* hexagonal Fe6GaGe in P-6m2, neutral iron vacancy (V_{Fe}) (site 2 of 2), 24-atom cell, from the pure elements: r2SCAN meta-GGA (remark: doubtful: it includes the strain energy of another functional's geometry) formation enthalpy 1.0 eV
* CaZn4Si3 in P4/mmm, neutral Ca interstitial, 32-atom cell, from the pure elements: DFT (PBEsol) formation enthalpy 0.8 eV
* tetragonal FeNi14Si in P4/mmm, neutral nickel vacancy (V_{Ni}) (site 4 of 5), 32-atom cell, from the pure elements: r²SCAN+rVV10 (remark: doubtful: it includes the strain energy of another functional's geometry) formation enthalpy 1.4 eV
* HfRuNiSi2 in I-4m2, neutral Ru-on-Hf antisite, 25-atom cell, from the pure elements: DFT (PBEsol) formation enthalpy 3.1 eV
* Cu3Si in Pmmn, neutral Cu-on-Si antisite, 32-atom cell, Si-rich: DFT (PBEsol) formation enthalpy 0.6 eV
* Hf5AlSn2 in C2/c, neutral Al vacancy, 32-atom cell, from the pure elements: MS-PBEl (remark: doubtful: it includes the strain energy of another functional's geometry) formation enthalpy 3.7 eV
* Ca2CdAs2 in Cmc21, neutral Ca vacancy (5-fold site), 30-atom cell, from the pure elements: MACE-MPA-0+D3(BJ) (machine-learned potential) formation enthalpy 4.0 eV
* tetragonal Zr3In in I4/mmm, neutral zirconium vacancy (V_{Zr}) (site 2 of 2), 36-atom cell, Zr-rich: HSE06 hybrid DFT (remark: doubtful: it includes the strain energy of another functional's geometry) formation enthalpy 2.3 eV
* monoclinic TaW4Mo in P2_1/m, neutral antisite tungsten on the tantalum sublattice (W_{Ta}), 24-atom cell, from the pure elements: HSE06 hybrid DFT (remark: doubtful: it includes the strain energy of another functional's geometry) formation enthalpy 0.5 eV
* tetragonal Mg3Sc4Hf in P4/mmm, neutral scandium vacancy (V_{Sc}) (next to 4 Hf, 4 Mg and 4 Sc), 32-atom cell, from the pure elements: r²SCAN+D3(BJ)-ATM formation enthalpy 2.3 eV
* CaB2S4 in Cc, neutral B vacancy (3-fold site), 42-atom cell, from the pure elements: r²SCAN+D4 (remark: doubtful: it includes the strain energy of another functional's geometry) formation enthalpy 2.6 eV
* rhombohedral ordered InP0.375As0.625 in R3m, neutral antisite arsenic on the phosphorus sublattice (As_{P}) (site 2 of 3), 48-atom cell, from the pure elements: r²SCAN-L (remark: doubtful: it includes the strain energy of another functional's geometry) formation enthalpy 0.0 eV